DFT results

orthorhombic Li2CoGeO4 (space group No. 31) / DFT-r2SCAN / formation enthalpy -1.89 eV atom⁻¹
monoclinic AgFe(SO4)2 (space group No. 12) / DFT-r2SCAN / formation enthalpy -1.35 eV atom⁻¹
KF (space group Fm-3m) / r2SCAN+rVV10 / formation enthalpy -2.97 eV atom⁻¹ [measured: formation enthalpy -567.3 kJ/mol (298 K)]
orthorhombic BaCo2O4 (space group No. 40) / r2SCAN+U / formation enthalpy -1.72 eV atom⁻¹
cubic ETO (space group No. 221) / DFT-PBE / formation enthalpy -3.14 eV atom⁻¹
orthorhombic TiNiBe (space group No. 62) / DFT-r2SCAN / formation enthalpy -0.34 eV atom⁻¹
orthorhombic UFeB4 (space group No. 65) / DFT-r2SCAN / formation enthalpy -0.50 eV atom⁻¹
MnRuAl (space group P3m1) / DFT-r2SCAN / formation enthalpy -0.51 eV atom⁻¹
orthorhombic Cs2PdS2 (space group No. 71) / optB86b-vdW / formation enthalpy -1.01 eV atom⁻¹
monoclinic Li7Mn3P5 (space group No. 5) / DFT-r2SCAN / formation enthalpy -0.70 eV atom⁻¹
monoclinic Cd2(CN2)Cl2 (space group No. 12) / DFT-r2SCAN / formation enthalpy -0.57 eV atom⁻¹
tetragonal BaCr2As2 (space group No. 139) / DFT-PBE / formation enthalpy -0.52 eV atom⁻¹
WSe3Br6 (space group P-1) / r2SCAN+rVV10 / formation enthalpy -0.36 eV atom⁻¹
tetragonal LaIrIn5 (space group No. 123), without spin polarization / DFT-r2SCAN / formation enthalpy -0.53 eV atom⁻¹
orthorhombic K2MnS2 (space group No. 72) / DFT-r2SCAN / formation enthalpy -1.35 eV atom⁻¹
orthorhombic VOsP (space group No. 62) / DFT-r2SCAN / formation enthalpy -0.63 eV atom⁻¹
cubic LiBa2In (space group No. 225) / DFT-r2SCAN / formation enthalpy -0.30 eV atom⁻¹
trigonal WBPS2 (space group No. 164) / r2SCAN+rVV10 / formation enthalpy -0.56 eV atom⁻¹
tetragonal lithium difluorophosphate (space group No. 105) / DFT-r2SCAN / formation enthalpy -2.66 eV atom⁻¹
orthorhombic KLuMnSe3 (space group No. 63) / r2SCAN+rVV10 / formation enthalpy -1.62 eV atom⁻¹
monoclinic chromium(II) sulfide / DFT-HSE06 / formation enthalpy -1.03 eV atom⁻¹ [measured: formation enthalpy -155.6 kJ/mol (monoclinic, 298 K)]
cubic RbOsCl6 (space group No. 216) / r2SCAN+rVV10 / formation enthalpy -1.15 eV atom⁻¹
Y2MnCo2 (space group Immm) / DFT-r2SCAN / formation enthalpy -0.08 eV atom⁻¹
monoclinic Sr2NiRhO6 (space group No. 14) / DFT-r2SCAN / formation enthalpy -1.84 eV atom⁻¹
orthorhombic DyCoB2 (space group No. 62) / DFT-PBE / formation enthalpy -0.53 eV atom⁻¹
monoclinic Tl2Ag2SiS4 (space group No. 15) / r2SCAN+rVV10 / formation enthalpy -0.51 eV atom⁻¹
rhombohedral PbHgF6 (space group No. 148) / r2SCAN+rVV10 / formation enthalpy -1.93 eV atom⁻¹
tetragonal CrSi2O6 (space group No. 136) / r2SCAN+U / formation enthalpy -2.63 eV atom⁻¹
tetragonal KNiF4 (space group No. 123) / r2SCAN+U / formation enthalpy -2.30 eV atom⁻¹
rhombohedral Mg5SeS4 (space group No. 166) / r2SCANh / formation enthalpy -1.66 eV atom⁻¹
vacancy-ordered double perovskite rubidium hexachlorotellurate / DFT-r2SCAN / formation enthalpy -1.49 eV atom⁻¹ [measured: formation enthalpy -1237 kJ/mol (single crystal, 298 K)]
hexagonal CaCdSi (space group No. 189) / r2SCAN+rVV10 / formation enthalpy -0.45 eV atom⁻¹